formula, space group, system, functional, remark, result
amorphous InGaO_x (In/Ga = 2/1), -, "In atom (neighbours O at 2.09, 2.12, 2.18 and 2.21 Å; H at 1.81 Å; nearest metal Ga at 3.20 Å; 1.81 Å from the defect) at an O vacancy holding two H (charge 0; as two H on metals; the missing O was bonded to 2 In and 2 Ga; nearest metals In at 1.9 Å, Ga at 2.1 Å, In at 2.1 Å, Ga at 2.9 Å and Ga at 3.4 Å)", DFT (r2SCAN), "such values missed their lab check, which had only other elements; a learned potential made the glass; includes a lasting rearrangement of the glass", ¹¹⁵In NQCC (C_Q) -166 MHz; η (EFG) 0.54
aqueous-phase deprotonation [Au(C2H8N2)(H2O)2]³⁺ → [Au(C2H8N2)(OH)(H2O)]²⁺ + H⁺, -, "ligand, in any protonation state: ethylenediamine", ωB97M-V/C-PCM//B3LYP-D4 with no outer waters and a literature proton hydration energy, the same calculation in ωB97M-V/SMD missed its lab check, acidity constant pK_a at 25 °C -19.1
WO2Cl2* dissociation into WO2Cl* and Cl* on the Si-terminated (112) surface of tetragonal WSi2 with 12.9 preadsorbed O atoms per nm², -, surface cell area 1.24 nm², optB88-vdW//rev-vdW-DF2, the same calculation in rev-vdW-DF2 missed its lab check on clean surfaces' barriers; the surface itself rearranges; an adsorbed state may be short-lived; it may split as it lands; may include a further rebuilding of the surface, barrier height from the adsorbed reactant to the transition state 0.97 eV
interstitially incorporated Au in amorphous Ti38B25N37, -, "largest interstitial voids as initial sites, relaxed, arithmetic mean over sites", DFT (r2SCAN), a learned potential made the glass, QB(Au) at the TS of the lowest-Ea hop -0.64 e; volume of the Bader basin of Au at the easiest hop's saddle 21.4 Å^3; Au magnetic moment at the saddle point of the easiest hop 0 μ_B; nearest-neighbour distance of Au at the saddle point of the lowest-barrier hop 2.10 angstrom
InGaZnO4 (indium gallium zinc oxide), -, "O primary knock-on atom (PKA), layered, Ga/Zn-ordered structure, axes b < a < c, bonded to 3 In and 1 Zn, 182-atom cell at 0 K, kicked about 3° off [001], 60° from pointing at a bonded neighbour, on a line that passes 1.7 Å from the Zn atom 4.1 Å ahead, one trajectory after a recoil of 14.3 eV", HSE06 on r2SCAN geometries, "not checked against measurements; may be off, as a trajectory didn't conserve energy well", excess potential energy ΔE_pot over the pristine lattice at the trajectory's highest-energy snapshot 11.83 eV
HfC (hafnium(IV) carbide), Fm-3m, "vacancy-mediated Si diffusion, at a Hf lattice site with a paired Hf vacancy, rich limits bounded by the pure elements or by spontaneously forming vacancies, no competing compounds included", DFT (r2SCAN), this method missed its lab check; a lower path may be missing; diffusion in real samples may be far faster, "activation energy of diffusion with equilibrium vacancies, Hf-rich 10.50 eV; activation energy of diffusion with equilibrium vacancies, C-rich 9.06 eV"
amorphous Al2O3 film on bixbyite-phase In2O3(001), -, In atom (bonded to 5 O at 2.14 to 2.33 Å and 1 In at 2.88 Å; 3.9 Å from the defect's centre; 1.3 Å into the bixbyite In2O3 from the interface) at an O vacancy with 2 N in place of 2 O beside it (charge +4; 0.9 Å into the amorphous Al2O3 from the interface) in a stack, r2SCAN ΔSCF on HSE06 geometries, atoms' shifts narrowly missed their lab check; one small model of the interface; includes a wider rearrangement of the stack; atoms move off their sites, In 3d chemical shift relative to the same atom in the absence of the defect 1.24 eV
polar Pca2₁ phase of HfO2 with 6.25 cat.% Gd and compensating vacancies on 1.56% of O sites, -, "(001) film under -3% biaxial strain, one quasirandom Hf30Gd2O63 supercell, lowest of the unconstrained polarization-reversal paths found, 32 f.u. reversed", DFT-PBEsol, not checked against measurements; the path passes a structure below both polar states, switching barrier Eb 24.1 meV per formula unit